Simulation summary

Task: estimate the LDA on r²SCAN+rVV10 geometries result for a t-HfO2 (110) slab in vacuum (P42/nmc, 2 cation layers) (indexed on a 3.6 × 3.6 × 5.2 Å cell, in-plane lattice relaxed, with areas as cut, bare, held to its symmetry) (remark: not checked against measurements).
Answer: energy of the parent bulk crystal relative to the bulk monoclinic (P21/c) phase 114.6 meV per cation

Q: What does HSE06 on r²SCAN+rVV10 geometries give for a freestanding (111)-oriented ZrO2 thin film 3 cation layers thick, cut from the ferroelectric orthorhombic Pca2_1 phase (polar axis c, in-plane lattice relaxed, with areas as cut, bare, faces named by its polarization as cut) (remark: not checked against measurements)?
A: The energy of the parent bulk crystal relative to the bulk monoclinic (P21/c) phase is 62.7 meV per cation.

Task: estimate the one-shot HSE06 on r²SCAN+rVV10 orbitals and geometries result for a t-Hf0.5Zr0.5O2 (110) slab in vacuum (P42/nmc, 6 cation layers) (indexed on a 3.6 × 3.6 × 5.2 Å cell, Hf and Zr in alternate planes, with 1 × (3 O replaced by 2 N) on each face per 26 Å² cell) (remark: not checked against measurements).
Answer: energy of the parent bulk crystal relative to the bulk monoclinic (P21/c) phase 125.9 meV per cation